Computed values

K<sub>4</sub>ZnSb<sub>2</sub> (R-3m, #166), (10-10) surface plane, 6.9 Å thick film
functional: r²SCAN
mean distance to the nearest neighbour: 3.022 Å
distance between the film's outermost nuclei: 7.794 Å
shortest distance between two atoms: 2.438 Å

Ta<sub>3</sub>Mo, (100) film, parent-cubic {110} orientation, thickness of about 9 Å, with replacement of the outermost molybdenum by chromium
functional: PBEsol
mean distance to the nearest neighbour: 2.632 Å
height between the outermost atoms: 6.632 Å
distance from a replaced site to the nearest atom of the rest of the film: 2.525 Å

Mn2FeGa (Fm-3m), (110) surface, 6.1 Å film
functional: PBEsol
mean distance to the nearest neighbour: 2.453 Å
distance between the film's outermost nuclei: 4.160 Å
shortest distance between two atoms: 2.372 Å

SnPtO4 (I41md), (110) surface, 11.6 Å film
functional: HSE06
mean distance to the nearest neighbour: 1.982 Å
distance between the film's outermost nuclei: 11.29 Å
shortest distance between two atoms: 1.945 Å

Nb<sub>2</sub>Cu (I4/mcm, #140), (101) surface plane, 9.5 Å thick film
functional: r²SCAN
mean distance to the nearest neighbour: 2.575 Å
distance between the film's outermost nuclei: 7.963 Å
shortest distance between two atoms: 2.452 Å

K2NiF4-type Ca<sub>2</sub>SiO<sub>4</sub>, (100) surface plane, 3.6 Å thick film
functional: HSE06
mean distance to the nearest neighbour: 1.903 Å
distance between the film's outermost nuclei: 2.705 Å
shortest distance between two atoms: 1.705 Å

Ba<sub>2</sub>Al (P-62m, #189), (10-10) surface plane, 15.2 Å thick film
functional: r²SCAN
mean distance to the nearest neighbour: 3.461 Å
distance between the film's outermost nuclei: 13.34 Å
shortest distance between two atoms: 3.364 Å

Ru<sub>3</sub>PtAl<sub>4</sub> (R-3m, #166), (11-20) surface plane, 8.4 Å thick film
functional: r²SCAN
mean distance to the nearest neighbour: 2.541 Å
distance between the film's outermost nuclei: 6.388 Å
shortest distance between two atoms: 2.509 Å

BaMg<sub>2</sub>Ge<sub>2</sub> (I4/mmm, #139), (100) surface plane, 4.6 Å thick film
functional: r²SCAN
mean distance to the nearest neighbour: 2.732 Å
distance between the film's outermost nuclei: 2.831 Å
shortest distance between two atoms: 2.485 Å

SrNi<sub>2</sub>Ge (R-3m, #166), (10-10) surface plane, 9.4 Å thick film
functional: r²SCAN
mean distance to the nearest neighbour: 2.466 Å
distance between the film's outermost nuclei: 8.504 Å
shortest distance between two atoms: 2.253 Å

Ga3AlP2Sb2 (R3m), (11-20) surface, 4.1 Å film
functional: r²SCAN
mean distance to the nearest neighbour: 2.374 Å
distance between the film's outermost nuclei: 2.970 Å
shortest distance between two atoms: 2.285 Å

IrRh<sub>2</sub>Zn (I4/mmm, #139), (100) surface plane, 7.6 Å thick film
functional: r²SCAN
mean distance to the nearest neighbour: 2.597 Å
distance between the film's outermost nuclei: 5.774 Å
shortest distance between two atoms: 2.555 Å

Co4Ni3 (P63/m), (0001) surface, 9.9 Å film
functional: r²SCAN
mean distance to the nearest neighbour: 2.417 Å
distance between the film's outermost nuclei: 7.927 Å
shortest distance between two atoms: 2.392 Å

Sc<sub>2</sub>BiSbO<sub>8</sub> (Cmmm, #65), (010) surface plane, 10.4 Å thick film
functional: HSE06
mean distance to the nearest neighbour: 2.017 Å
distance between the film's outermost nuclei: 9.570 Å
shortest distance between two atoms: 1.937 Å

Pd<sub>4</sub>AuZn<sub>5</sub> (P4/mmm, #123), (110) surface plane, 8.1 Å thick film
functional: r²SCAN
mean distance to the nearest neighbour: 2.616 Å
distance between the film's outermost nuclei: 6.240 Å
shortest distance between two atoms: 2.553 Å

Pt<sub>5</sub>Ni<sub>4</sub>Cu (P4/mmm, #123), (110) surface plane, 7.6 Å thick film
functional: r²SCAN
mean distance to the nearest neighbour: 2.572 Å
distance between the film's outermost nuclei: 5.751 Å
shortest distance between two atoms: 2.558 Å